We ran DFT-r2SCAN on the (11-20) surface of RuNiCu2 (R3m) (6.4 Å film) (remark: doubtful: the cells may be in different spin or electronic states, so their differences needn't come from the stated change) and found that its density of states within about 0.2 eV of the Fermi level is 0.769 states/eV per atom.
When a (110)-oriented surface of Mo3Cr (P4/mmm, #123) (film 8.7 angstroms in thickness) is calculated with PBEsol+DMFT, the largest lasting moment of a d shell in the paramagnet is 0.530 μB, the largest instantaneous moment of a d shell is 2.135 μB and the mass enhancement of the quasiparticles is 1.248.
We ran DFT (LDA) on a (100)-oriented surface of CdZn2SSe2 (I-4m2, #119) (film 4.0 angstroms in thickness) and found that its calculated band gap is 2.32 eV.
We ran rev-vdW-DF2 on Cu2CrSe4 (P-42m) (remark: doubtful: the gap is so narrow that the bands may be crossed or inverted) and found that its calculated smallest direct gap is 0.122 eV.
When Ga5PAs3Sb (Cm, #8) is calculated with HISS+SOC, the mean electron mass is 0.08 m_e.
We ran DFT-r2SCAN on a Cu substitutional on Al (CuAl) in Fe2Al3Si (Fd-3m, #227) (1-in-12 replacement) and found that its substitution energy is 0.63 eV.
We ran DFT-r2SCAN on a (010) film of SrTa2O6 (about 8 Å thick (on the ordered crystal's own axes), with V for the outermost Ta) and found that its ionization energy is 6.75 eV.
When Fe2CoGe (F-43m, #216) is calculated with SCAN, the density of states within about 0.4 eV of the Fermi level is 0.642 states/eV per atom, the spin polarisation near the Fermi level is -29.56 % and the largest spin moment on one atom is 2.792 μB.